Computed values

Compound & Symmetry & Case & Functional & Density of states within about 0.2 eV of the Fermi level [states/eV per atom] & Spin polarisation near the Fermi level [%] & Largest spin moment on one atom [μB] \\
\hline
CoNiCu & I4mm & (110) slab, 7.1 Å film & PBEsol & 1.135 & -69.39 & 1.891 \\
CoNiB & Ima2 & (010) slab, 9.8 Å film & r2SCAN & 0.600 & -51.14 & 1.650 \\